[BLYP] MgSc₂In (space group Fm3̄m, no. 225): computed band-gap energy = 0.0 eV
[r²SCAN] Ti2MoGa (space group P4/mmm): computed band-gap energy = 0.0 eV
[HSE] Ti₃InC₂ (space group P6₃/mmc, no. 194): computed band-gap energy = 0.0 eV
[HSE12s] NbMoSi₂ (space group P3m1, no. 156): computed band-gap energy = 0.0 eV
[DD-r²SCANH] Mg₂Cd₃S₃Te₂ (space group R3m, no. 160): computed band-gap energy = 1.6 eV
[LDA+U] YLiSSe (space group Cmm2, no. 35): computed band-gap energy = 1.8 eV
[DFT-LDA] Hf₂Nb₂CN₃ (space group Pmmm, no. 47): computed band-gap energy = 0.0 eV
[r²SCAN] Rb₂AsOF₅ (space group I4mm, no. 107): computed band-gap energy = 4.2 eV